Computed values

trigonal ScYAl2O6 (P-3m1)
functional: PBEsol
Debye temperature from elastic constants: 701.0 K

tetragonal CsRbH2 (P4/mmm)
functional: AM05
Debye temperature from elastic constants: 173.9 K

rhombohedral TaMo6 (R-3m)
functional: EAM (force field)
Debye temperature from elastic constants: 423.5 K

zinc-blende titanium(IV) carbide
functional: PET-MAD-S 1.6 (machine-learned potential)
Debye temperature from elastic constants: 484.1 K
expt.: TiC (Fm-3m): Debye temperature 940 K (from elastic constants, per gram-atom basis, average or preferred value)

monoclinic K2H2Te (C2/c)
functional: r2SCAN
Debye temperature from elastic constants: 147.2 K

orthorhombic Ag2AlF5 (Immm)
functional: PBEsol
Debye temperature from elastic constants: 285.6 K

rhombohedral NiMoH6 (R-3m)
functional: PBEsol
Debye temperature from elastic constants: 548.8 K

orthorhombic PdAg (Pmmn)
functional: PBEsol
Debye temperature from elastic constants: 289.4 K

orthorhombic Ba7Al3O2 (Cmmm)
functional: PBEsol
Debye temperature from elastic constants: 182.7 K

NaS (Cmce)
functional: PBEsol
Debye temperature from elastic constants: 246.2 K

trigonal MgCd3SeTe3 (P3m1)
functional: r2SCAN
Debye temperature from elastic constants: 170.1 K

orthorhombic Mg3Y2Co2 (Cmmm)
functional: HSE06
Debye temperature from elastic constants: 334.9 K